DFT results

hydroxylated rutile SnO₂(110) with 4.7 terminal and 4.7 bridging OH groups per nm², reaction O-H* + O-GaEt2* → (O)2GaEt* + C2H6 (later ligand exchange; following O-H* + GaEt3 → O-GaEt2* + C2H6; the grafted Ga is bonded to one O and one OH of the surface), 1.29 nm² supercell by r²SCAN+rVV10 (remark: this method missed its lab check on barriers; a lower path may exist; other bonds change too; sensitive to the slab's thickness) → E_act 1.23 eV, reverse reaction barrier relative to the adsorbed product state 0.70 eV
Al(111) clean surface, reaction TiCl4 → TiCl3* + Cl* (dissociative adsorption), 1.10 nm² supercell by r²SCAN+rVV10 (remark: this method missed its lab check on barriers; a structure isn't fully relaxed) → activation barrier from the adsorbed state 0.24 eV, saddle-point energy relative to the separated reactants -0.91 eV, activation energy for the back reaction 0.05 eV, energetic span of the reaction path (largest rise from any state to a later one) 0.24 eV
otherwise uncovered germanium (001) surface with 2×1 periodicity, reaction SnH3* → SnH2* + H* (decomposition of an adsorbed fragment; the group's H moves to a surface Ge atom that is bonded to its site, and its Sn atom bonds to a surface Ge atom that is bonded to its site) at neighbouring atoms of two dimers in one row (Ge-SnH3 and Ge-H), 2.56 nm² supercell by rev-vdW-DF2//r²SCAN+rVV10 (remark: r2SCAN+rVV10 missed its lab check on barriers; a state with two lone dangling bonds may have a lower, spin-polarized form) → E_act 0.24 eV, activation energy for the back reaction 0.16 eV
H-terminated Si(100)-(2×1) with one H per dimer atom, reaction Si-H* + Cu(hfac)(vtms) → Si-Cu(vtms)* + Hhfac (ligand exchange on a hydrogen-ended surface; vtms = vinyltrimethylsilane), cell area 1.18 nm² by HSE06-D3(BJ)//r²SCAN+rVV10 (remark: not checked against measurements; crowded by its periodic images) → Ea (from the adsorbed state) 0.98 eV, relative energy of the TS (separated reactants = 0) 0.10 eV, reverse barrier height measured from the adsorbed product state 0.19 eV
hydroxylated anatase TiO₂(001) surface with a terminal OH density of 4.7 nm⁻², reaction O-Ti(OMe)3* + H2O → O-Ti(OH)(OMe)2* + MeOH (co-reactant's ligand exchange; following O-H* + Ti(OMe)4 → O-Ti(OMe)3* + MeOH; the grafted Ti is bonded to one O and one OH of the surface), 1.28 nm² supercell by rev-vdW-DF2//r²SCAN+rVV10 (remark: r2SCAN+rVV10 missed its lab check on barriers; a higher saddle may lie on the way; the barrier may be largely the molecule's release from another site; the saddle covers only a later part of the step) → activation barrier from the adsorbed state 0.70 eV, saddle-point energy relative to the separated reactants 0.05 eV, overall reaction barrier, maximum energy rise from any state to a subsequent state, including product desorption 1.15 eV
α-cristobalite SiO2(101) with 4.9 Si-CH3 per nm², etch step (*O)3Si(CH3) + HF(g) + HF(g) → (*O)3SiF + CH4(g) + HF(g) (HF replacing CH3, with a second HF as the proton's relay), 1.63 nm² cell by rev-vdW-DF2//r²SCAN+rVV10 (remark: r2SCAN+rVV10 missed its lab check on barriers) → energy barrier from the adsorbed reactants to the transition state 2.17 eV, relative TS energy (separated reactants = 0) 1.27 eV, activation energy of the reverse reaction starting from the adsorbed products 3.16 eV
TiN(111) surface with every next-layer N site occupied by NH, reaction N-H* + ZnEt2 → N-ZnEt* + C2H6 (first ligand exchange), 0.93 nm² supercell by rev-vdW-DF2//r²SCAN+rVV10 (remark: r2SCAN+rVV10 missed its lab check on barriers) → activation barrier from the adsorbed state 0.80 eV, saddle-point energy relative to the separated reactants 0.31 eV, reverse reaction barrier relative to the adsorbed product state 1.81 eV, overall reaction barrier, maximum energy rise from any state to a subsequent state, including product desorption 0.80 eV
H-terminated 3C-SiC(001)-(2×1), reaction SiH4(g) + H* → SiH3* + H2(g) (exchange with a surface group; the molecule's Si atom gives one of its own H atoms to the leaving group, and takes the surface's) at a surface Si atom, 1.52 nm² supercell by HSE06-D3(BJ)//r²SCAN+rVV10 (remark: not checked against measurements) → activation barrier from the adsorbed state 2.39 eV, saddle-point energy relative to the separated reactants 2.14 eV, reverse reaction barrier relative to the adsorbed product state 2.20 eV, overall reaction barrier, maximum energy rise from any state to a subsequent state, including product desorption 2.39 eV
otherwise clean (110)-oriented InP surface, reaction H* + H* → H2(g) (recombinative desorption) at two bonded surface atoms (In-H and P-H), 1.47 nm² supercell by ωB97M-V//r²SCAN+rVV10 (remark: r2SCAN+rVV10 missed its lab check on barriers; a higher saddle may lie on the way) → E_act 1.96 eV, reverse reaction barrier relative to the adsorbed product state 1.71 eV
amorphous Ta₂O₅ with an areal OH density of 4.7 groups/nm², reaction O-H* + O-AlMe(OiPr)* → (O)2Al(OiPr)* + CH4 (later ligand exchange; following O-H* + AlMe2(OiPr) → O-AlMe(OiPr)* + CH4; the grafted Al is bonded to one O and one OH of the surface), 1.27 nm² supercell by HSE06-D3(BJ)//r²SCAN+rVV10 (remark: r2SCAN+rVV10 missed its lab check on barriers; may be largely strain; one patch of a glass that a learned potential made) → E_act 0.93 eV, reverse reaction barrier relative to the adsorbed product state 1.51 eV
β-Si3N4(0001) with 6.0 F and 6.0 NH per nm², ligand transfer F* + SiCl(CH3)3 → Cl* + SiF(CH3)3, which hands Cl to a top Si atom (originally bonded to 3 N and 1 F), 1.50 nm² cell by r²SCAN+rVV10 (remark: this method missed its lab check on barriers) → intrinsic activation energy (relative to the adsorbed reactant) 2.45 eV, transition-state energy vs. reactants at infinite separation 1.99 eV, activation energy of the reverse reaction, measured from the adsorbed products 2.33 eV, overall activation energy with desorption included, taken as the largest climb from any state to a later one 2.45 eV
bare GaAs (110) slab subjected to +1.5% in-plane strain, reaction AsH3(g) → AsH2* + H* (dissociative adsorption; AsH2 goes to the Ga atom and H to the As atom) at two bonded surface atoms (bare Ga and bare As), 1.39 nm² supercell by RPBE//r²SCAN+rVV10 (remark: r2SCAN+rVV10 missed its lab check on barriers) → activation barrier from the adsorbed state 1.13 eV, saddle-point energy relative to the separated reactants 1.08 eV, activation energy for the back reaction 1.23 eV
clean GaN(11-20), reaction PH3(g) → PH2* + H* (dissociative adsorption; PH2 goes to the Ga atom and H to the N atom) at two bonded surface atoms (bare Ga and bare N), 1.14 nm² cell by HSE06-D3(BJ)//r²SCAN+rVV10 (remark: r2SCAN+rVV10 missed its lab check on barriers) → Ea (from the adsorbed state) 1.16 eV, relative energy of the TS (separated reactants = 0) 0.09 eV, backward energy barrier 1.86 eV
hydroxyl-covered α-Al₂O₃(0001) surface bearing 15.3 bridging OH groups nm⁻², reaction (O)2AlCl* + H2O → (O)2Al(OH)* + HCl (co-reactant's ligand exchange; following O-H* + AlCl3 → O-AlCl2* + HCl and then O-H* + O-AlCl2* → (O)2AlCl* + HCl; the grafted Al is bonded to two O and one OH of the surface), 1.37 nm² supercell by RPBE//r²SCAN+rVV10 (remark: r2SCAN+rVV10 missed its lab check on barriers; the saddle may be that of another motion) → activation barrier, largest rise from a minimum to a saddle 0.63 eV, saddle-point energy relative to the separated reactants 0.35 eV
tetragonal SrTiO₃(001) (clean, TiO₂-terminated), etch step CCl4(g) → CCl3 (on 2 Ti) + Cl (on 1 Ti), where the CCl3 is held only through its Cl, with no bond from its C to the surface (CCl4 breaking its C-Cl bond), 1.21 nm² supercell by HSE06-D3(BJ)//r²SCAN+rVV10 (remark: not checked against measurements; a spin crossing wasn't calculated; its electronic state is in doubt; the saddle may be that of another motion) → intrinsic activation energy (relative to the adsorbed reactant) 1.76 eV, transition-state energy vs. reactants at infinite separation 0.94 eV, energy barrier for the back reaction 0.11 eV, effective barrier, defined as the largest rise from any state to a later state 1.76 eV
MgF2(110), ligand transfer F* + In(CH3)3 → CH3* + InF(CH3)2, which hands CH3 to a top Mg atom (originally bonded to 5 F), 1.58 nm² cell by RPBE//r²SCAN+rVV10 (remark: r2SCAN+rVV10 missed its lab check on barriers; no saddle was found; the ligand ends on another atom) → intrinsic activation energy (relative to the adsorbed reactant) 1.37 eV